Compound	Symmetry	Functional	Unscreened free-electron (Drude) plasma energy [eV]	First (lowest) plasmon energy [eV]	Solar absorptance α$_{s}$ (opaque) [%]	Visible light transmission (VLT) through a 10 nm film [%]	Average imaginary part of the interband relative permittivity (800–2500 nm)
cubic RuIrZnGe	F$\bar{4}$3m, cubic	DFT (r2SCAN)	6.55	19.88	43	29	9.6